With WC, we obtain for hexagonal tantalum diboride a density of states N(E) averaged over approximately E_F ± 0.4 eV of 0.333 states/eV per atom.
Calculations on neutral Ir on the Ni site (Ir(Ni)) (next to 8 Al, 1 Co, 1 Ir and 4 Ni) in IrCo₂Ni₂Al₅ (No. 99) (40-atom cell) with DFT-r2SCAN yield a density of states N(E) averaged over approximately E_F ± 0.4 eV of 0.324 states/eV per atom, a spin polarization P close to the Fermi level of 19.57 %, a total spin magnetic moment of the cell of 5.585 μ_B and a maximum spin magnetic moment on a single atom of 0.841 μ_B.
With DFT (LDA), we obtain for neutral Ni on the Ti site (Ni(Ti)) in Ti₂Ni₃Cu (No. 164) (36-atom cell) (remark: doubtful: a reported test of magnetic order or of stability may not show what is said of it) a density of states N(E) averaged over approximately E_F ± 0.4 eV of 0.821 states/eV per atom.
With r²SCAN+D3(BJ), we obtain for a N-on-O substitution (N(O)) (next to 2 Bi) in BaBi₄O₆Br₂ (No. 139) (1 in 12) a density of states N(E) averaged over approximately E_F ± 0.4 eV of 0.148 states/eV per atom.
Calculations on a Mn-on-Mo substitution (Mn(Mo)) in MoPt₃ (No. 123) (1 in 9) with DFT-r2SCAN yield a density of states N(E) averaged over approximately E_F ± 0.4 eV of 0.755 states/eV per atom, a spin polarization P close to the Fermi level of 2.52 %, a total spin magnetic moment of the cell of 3.926 μ_B and a maximum spin magnetic moment on a single atom of 3.976 μ_B.
With DFT-HSE06, we obtain for an In-on-Ge substitution (In(Ge)) (4-fold site) in La₂AgZn₄Ge₃ (No. 21) (1 in 9) a density of states N(E) averaged over approximately E_F ± 0.4 eV of 0.234 states/eV per atom.
Calculations on a La-on-Ba substitution (La(Ba)) in BaGa₄ (No. 139) (1 in 5) with DFT-r2SCAN yield a density of states N(E) averaged over approximately E_F ± 0.4 eV of 0.242 states/eV per atom.
Calculations on Mo substituting for V in VRuRhZn (F-43m) (1 in 8) with mBEEF yield a density of states N(E) averaged over approximately E_F ± 0.4 eV of 0.769 states/eV per atom.
With DFT-HSE06, we obtain for a Cu-on-Ru substitution (Cu(Ru)) (site 2 of 5) in Ru₅Ni₃ (No. 156) (20% Cu) (remark: doubtful: the cell isn't fully relaxed) a density of states N(E) averaged over approximately E_F ± 0.4 eV of 0.499 states/eV per atom, a spin polarization P close to the Fermi level of -18.31 %, a total spin magnetic moment of the cell of 4.369 μ_B and a maximum spin magnetic moment on a single atom of 1.284 μ_B.
With DFT-r2SCAN, we obtain for Hf4NbC2N3 (Cm) a density of states N(E) averaged over approximately E_F ± 0.4 eV of 0.267 states/eV per atom.
With r²SCAN+rVV10, we obtain for a neutral O vacancy (next to 2 Fe) in Sr3Fe2SnO9 (P-3) (45-atom cell) a density of states N(E) averaged over approximately E_F ± 0.4 eV of 0.051 states/eV per atom, a spin polarization P close to the Fermi level of 82.36 %, a total spin magnetic moment of the cell of 26 μ_B and a maximum spin magnetic moment on a single atom of 3.641 μ_B.
With DFT-HSE06, we obtain for a neutral Ge-site vacancy (V(Ge)) (site 2 of 3) in Ir₅Ge₇ (No. 107) (36-atom cell) a density of states N(E) averaged over approximately E_F ± 0.4 eV of 0.326 states/eV per atom.
Calculations on Y₂Ru₃Cu (No. 166) with r²SCAN-L yield a density of states N(E) averaged over approximately E_F ± 0.4 eV of 0.980 states/eV per atom.
With SOGGA, we obtain for Hf₆FeNi (No. 69) a density of states N(E) averaged over approximately E_F ± 0.4 eV of 1.020 states/eV per atom.
With r²SCAN-L, we obtain for a Bi-on-Se substitution (Bi(Se)) in Y₄SiAs₂Se (No. 119) (1 in 8) a density of states N(E) averaged over approximately E_F ± 0.4 eV of 0.233 states/eV per atom.
Calculations on a neutral Zn-on-Pd antisite in SrPdZnGe2 (I-4m2) (25-atom cell) with DFT-r2SCAN yield a density of states N(E) averaged over approximately E_F ± 0.4 eV of 0.295 states/eV per atom.
With GFN1-xTB (tight binding), we obtain for a Sc-on-Nb substitution (Sc(Nb)) in 1T-niobium diselenide (No. 164) (25% Sc) (remark: doubtful: it relaxed to a cell whose proportions differ from the given one's by over 8%) a density of states N(E) averaged over approximately E_F ± 0.4 eV of 1.282 states/eV per atom.
Calculations on Ta substituting for Hf in HfPtGa (P-62c) (1 in 12) with DFT-r2SCAN yield a density of states N(E) averaged over approximately E_F ± 0.4 eV of 0.293 states/eV per atom.
With DFT-PBEsol, we obtain for a neutral Np-site vacancy (V(Np)) in NpCuPO (No. 129) (32-atom cell) a density of states N(E) averaged over approximately E_F ± 0.4 eV of 1.150 states/eV per atom, a spin polarization P close to the Fermi level of 83.38 %, a total spin magnetic moment of the cell of 18.31 μ_B and a maximum spin magnetic moment on a single atom of 2.422 μ_B.
With DFT-PBEsol, we obtain for VCr₂Rh₅ (No. 139) a density of states N(E) averaged over approximately E_F ± 0.4 eV of 1.056 states/eV per atom, a spin polarization P close to the Fermi level of 18.41 % and a maximum spin magnetic moment on a single atom of 1.360 μ_B.
With MVS, we obtain for Zn substituting for Nb in 1T-NbS2 (P-3m1) (25% Zn) a density of states N(E) averaged over approximately E_F ± 0.4 eV of 0.329 states/eV per atom.
With DFT-HSE06, we obtain for a Ca-on-Ba substitution (Ca(Ba)) in BaTiBi₃ (No. 194) (1 in 6) a density of states N(E) averaged over approximately E_F ± 0.4 eV of 0.491 states/eV per atom.
Calculations on WAs4 (C2/c) with DFT-HSE06 yield a density of states N(E) averaged over approximately E_F ± 0.4 eV of 0.148 states/eV per atom.
Calculations on FrCrN2 (Fd-3m) with rVV10 yield a density of states N(E) averaged over approximately E_F ± 0.4 eV of 0.430 states/eV per atom.